Within binary-encounter-Bethe (BEB) theory on Hartree-Fock orbitals with an ωB97M-V threshold, gaseous AlMeI2 (name: diiodo(methyl)aluminium) (remark: not checked against measurements) is found to have a total electron-impact ionization cross section at 70 eV of 15.8 Å², a total electron-impact ionization cross section at 100 eV of 14.5 Å², a total electron-impact ionization cross section at 200 eV of 10.6 Å², a total electron-impact ionization cross section at 500 eV of 5.84 Å² and a total electron-impact ionization cross section at 1000 eV of 3.45 Å².
a free-standing (100) film of 6 cation layers cut from antipolar orthorhombic (Pbca) ZrO2 (indexed on a 10.1 × 5.3 × 5.1 Å cell, bare) was studied in r²SCAN on r²SCAN+rVV10 geometries (remark: not checked against measurements), where its surface energy (mean of both faces) equals 1.88 J/m², its energy relative to the bulk monoclinic (P21/c) phase equals 562.6 meV per cation, its energy of the crystal that it was cut from relative to the bulk monoclinic (P21/c) phase equals 39.8 meV per cation and its magnitude of the difference between its faces' vacuum levels equals 0.00 eV.
The etch step *RuO3 + *Cl → RuO3Cl(g) (the Ru is an adatom, and takes Cl from the terrace) on Ru(0001) + 6.0 Cl nm⁻² (terrace) (1.01 nm² cell) was studied in rev-vdW-DF2//r²SCAN+rVV10 (remark: not checked against measurements; the open-shell product is less sure), where its reaction energy (to the separated products) equals 4.96 eV and its desorption energy of the gaseous product (from its lowest adsorbed form found) equals 4.56 eV.
Within LAK on r²SCAN geometries, an O atom (bonded to 2 In and 2 Zn; 2.77 Å from the defect) at interstitial H (charge -1; as H on metal; nearest metals Zn at 1.8 Å, In at 1.9 Å, Zn at 2.4 Å, In at 3.3 Å and Zn at 3.4 Å) in amorphous In-Ga-Zn oxide (In:Ga:Zn = 2:1:2) (remark: such values missed their lab check; a learned potential made the glass; usually not the lowest form at this charge) is found to have a quadrupole coupling C_Q of ¹⁷O of -1.89 MHz.
Within RPBE-D3//r²SCAN+rVV10, Si(nPr)Cl3 adsorbed on amorphous SiO2 with 4.1 Si-CH3 per nm² (coverage 0.69 per nm², intact) (remark: not checked against measurements; one small patch, and a learned potential made the glass) is found to have an adsorption energy (negative if bound) of -0.58 eV.
The band of the bend of GeH bonded to three Ge (2 modes per cell) at the reacting site after the step Ge-H* + HfCl4 → Ge-HfCl3* + HCl on H/Ge(100)-(2×1) at 1 ML coverage (one H on each dimerized Ge) (1.3 nm² cell) was studied in r²SCAN+rVV10 (remark: the product may have lower forms), where its harmonic wavenumber of the band's lowest mode equals 551 cm-1 and its harmonic wavenumber of the band's highest mode equals 573 cm-1.
A surface O atom (bonded to 3 Ti; 2.5 Å below the surface's top heavy atom; one of 9 alike) of bare TiO₂ anatase (001) surface was studied in r²SCAN+rVV10 (remark: the real surface's full reconstruction is left out), where its shortest bond length O-Ti equals 1.92 Å and its longest bond length O-Ti equals 1.93 Å.
Within PBE0-D3(BJ)/SMD//B3LYP-D4, the aqueous reaction H2O2 + SiF(OH)3 → HF + Si(OH)3(OOH) (undissociated molecules at 1 mol/L in pure water, no explicit solvent) (remark: checked against only a few measurements; the continuum hydrates HF too weakly) is found to have a Gibbs energy of reaction at 25 °C of 58.0 kJ/mol.
Within DFT-HSE06, interstitial Mg in bixbyite In2O3 [Ia-3] (in the lowest form on its migration path) (remark: not checked against measurements) is found to have a relaxation volume (charge +2, Fermi level at the valence band top) of 7.2 Å³ and a relaxation volume (charge +2, Fermi level at the conduction band bottom) of 19.1 Å³.
An O atom (bonded to 3 Ga at 1.84 to 1.91 Å) in amorphous mixed oxide of indium, gallium and zinc in the atomic proportions 1:4:1 (defect-free, quenched sample 2) was studied in LAK on r²SCAN geometries (remark: such values missed their lab check; a learned potential made the glass), where its quadrupole coupling C_Q of ¹⁷O equals 5.27 MHz.
Within rev-vdW-DF2 on r²SCAN+rVV10 geometries, single K atom on freestanding pristine graphene (remark: not checked against measurements; assumes that the spin changes freely) is found to have a barrier to pass through the sheet from where it lands of 15.59 eV.
Within PBEsol on HSE06 geometries, Ag on Zn's site in wurtzite ZnO [P63mc] (charge +1, spin 1, about Cs symmetry, nucleus: Zn with 4 O at 1.95 to 2.02 Å, 3.42 Å from the atom with the most spin, mean of 3 alike) (remark: the isotropic part lacks core polarization) is found to have an isotropic ⁶⁷Zn hyperfine coupling a of -3.55 MHz and an axial ⁶⁷Zn hyperfine coupling b (A∥ = a + 2b) of -0.57 MHz.